{"formula": "MnRhO3", "sg": "P63/mmc, no. 194", "xc": "r2SCAN+U", "heat of formation [eV per atom]": -1.43}
{"formula": "MoFeGe", "sg": "F-43m", "case": "(111) surface, no spin", "xc": "r2SCAN+rVV10", "E_surf [J/m²]": 2.81}
{"formula": "BiSnF5", "sg": "Pbca, no. 61", "xc": "r2SCAN+rVV10", "density [g/cm³]": 6.61, "E_hull (compound itself excluded from the hull) [meV/atom]": 21, "cohesive energy of the solid [eV per atom]": 4.05}
{"formula": "La3V6Ge5", "sg": "P2/m, no. 10", "xc": "r2SCAN", "maximum local moment m_max [Bohr magnetons]": 1.21, "saturation magnetic polarisation Js [T]": 0.00, "abs(P(EF)) [%]": 0.00, "energy gain of the FM state over the most stable alternative spin configuration [meV per magnetic atom]": -32.8}
{"formula": "HfTi5N4", "sg": "C2/m, no. 12", "xc": "PBEsol+DMFT at 600 K with a fixed double counting, paramagnetic", "DMFT-calculated electronic gap of the paramagnet [eV]": 0.0, "DMFT mass enhancement 1/Z": 1.20, "coefficient of the T-linear electronic heat capacity per formula unit in DMFT [mJ/(mol K²)]": 15.3, "largest equal-time local moment ⟨m_z²⟩^(1/2) from dynamical mean-field theory (DMFT) [Bohr magnetons]": 1.56, "largest screened local moment along one axis from paramagnetic DMFT [Bohr magnetons]": 0.14}
{"formula": "GeS4", "sg": "P21, no. 4", "xc": "r2SCAN+rVV10", "cell volume per atom [Å³/atom]": 26.5}
{"formula": "CsK2As(100) slab", "sg": "Fm-3m, no. 225", "xc": "r2SCAN+rVV10", "remark": "may be polar", "E_surf [J/m²]": 0.56}
{"formula": "Bi14Fe12O39", "sg": "C2, no. 5", "xc": "r2SCAN+rVV10", "energy of the FM state above the lowest magnetic order (collinear or noncollinear) [meV per magnetic atom]": 270}
{"formula": "Sn2TeO6", "sg": "C2/c, no. 15", "case": "no spin", "xc": "r2SCAN+rVV10", "heat of formation [eV per atom]": -1.59}
{"formula": "ScAs3S6", "sg": "C2/m, no. 12", "xc": "r2SCAN+rVV10", "magnetic moment [Bohr magnetons per atom]": 0.00}
{"formula": "Rb2RuO4", "sg": "P21/c, no. 14", "xc": "r2SCAN", "heat of formation [eV per atom]": -1.48}
{"formula": "LaYTiO5", "sg": "Pnma, no. 62", "xc": "r2SCAN+rVV10", "heat of formation [eV per atom]": -3.75}
{"formula": "ZnNi2GeO5", "sg": "Cmcm, no. 63", "xc": "r2SCAN+U", "density [g/cm³]": 6.20, "E_hull (compound itself excluded from the hull) [meV/atom]": 35}
{"formula": "Sc2Si", "sg": "P2/c, no. 13", "xc": "r2SCAN", "density [g/cm³]": 3.21, "E_hull (compound itself excluded from the hull) [meV/atom]": 27, "cohesive energy of the solid [eV per atom]": 4.93, "density of states at the Fermi energy [per eV per atom]": 0.68}
{"formula": "Cs2HgSnO4", "sg": "I-4, no. 82", "xc": "HSE06", "computed Eg^dir [eV]": 2.50, "computed band gap with SOC [eV]": 2.47}
{"formula": "Au2RuSe3", "sg": "C2/m, no. 12", "xc": "r2SCAN+rVV10", "cell volume per atom [Å³/atom]": 22.4}
{"formula": "MnS2", "sg": "P-3m1, no. 164", "xc": "r2SCAN+rVV10", "net magnetization after relaxing the spin orientations [T]": 0.00, "net magnetisation per magnetic atom with non-collinear spins allowed [Bohr magnetons]": 0.00}
{"formula": "TbOsO4", "sg": "P21/c, no. 14", "xc": "HSE06", "remark": "4f levels left out", "computed energy gap [eV]": 2.10}
{"formula": "NaCaNi2Ti8N12(100) slab", "sg": "Pmma, no. 51", "xc": "r2SCAN", "E_vac − EF [eV]": 2.91}
{"formula": "Ti7SiN8", "sg": "Fm-3m, no. 225", "xc": "r2SCAN", "compression modulus [GPa]": 290}
{"formula": "FeTaO4", "sg": "I41/a, no. 88", "xc": "r2SCAN", "density [g/cm³]": 8.19, "E_hull (compound itself excluded from the hull) [meV/atom]": 66, "cohesive energy of the solid [eV per atom]": 6.44}
{"formula": "Mo3O5", "sg": "C2/c, no. 15", "xc": "r2SCAN+U", "cell volume per atom [Å³/atom]": 12.2}
{"formula": "KTlGe2Te3", "sg": "P213, no. 198", "xc": "r2SCAN+rVV10", "density [g/cm³]": 5.58, "E_hull (compound itself excluded from the hull) [meV/atom]": 100, "cohesive energy of the solid [eV per atom]": 3.02}
{"formula": "Ga2RuO5", "sg": "C2/c, no. 15", "xc": "r2SCAN", "maximum local moment m_max [Bohr magnetons]": 1.11, "saturation magnetic polarisation Js [T]": 0.00, "energy gain of the FM state over the most stable alternative spin configuration [meV per magnetic atom]": -22}
{"formula": "Co6BeSi12", "sg": "Cm", "xc": "r2SCAN", "compression modulus [GPa]": 180}
{"formula": "CoGaNbO6", "sg": "P-1, no. 2", "xc": "r2SCAN+U", "density [g/cm³]": 5.94, "E_hull (compound itself excluded from the hull) [meV/atom]": 73}
{"formula": "NiRuTaTe2", "sg": "P21/m", "xc": "r2SCAN+rVV10", "heat of formation [eV per atom]": -0.34}
{"formula": "B3 BeTe(110) slab", "xc": "r2SCAN+rVV10", "E_surf [J/m²]": 0.59}
{"formula": "SrO", "sg": "P6222, no. 180", "xc": "DD-r2SCANH with spin-orbit coupling", "computed energy gap [eV]": 5.35, "observed": "SrO (Fm-3m): band gap 6.0 eV"}
{"formula": "Co3NiPt5", "sg": "Cmcm", "case": "(191) surface", "xc": "r2SCAN", "E_vac − EF [eV]": 5.11}
{"formula": "GeMo2O7", "sg": "P21", "xc": "r2SCAN+rVV10", "density [g/cm³]": 5.90, "E_hull (compound itself excluded from the hull) [meV/atom]": 76, "cohesive energy of the solid [eV per atom]": 5.59, "density of states at the Fermi energy [per eV per atom]": 0.12}
{"formula": "BaTiP2", "sg": "C2/c", "xc": "r2SCAN", "cell volume per atom [Å³/atom]": 27.9}